| crystal | symmetry | case | functional | median optical transition energy [eV] |
|---|---|---|---|---|
| SrSiO3 | No. 221 | - | BEEF-vdW | 11.17 |
| LaGaTeSe | No. 6 | (2,2) superlattice | HSE06 | 4.029 |